Calculated properties

tetragonal BaNi2AsP [I4mm]
functional: r²SCAN
unscreened plasma energy of free electrons: 4.73 eV
least unscreened plasma energy over polarisations: 2.97 eV
lowest plasmon: 12.97 eV
sunlight absorbed by an opaque piece: 48 %
daylight through a 10 nm film: 49 %
width of hyperbolic range: 0.00 eV

trigonal PbZn2F6 [P-31m]
functional: r²SCAN
distance to the next valence band: 0.70 eV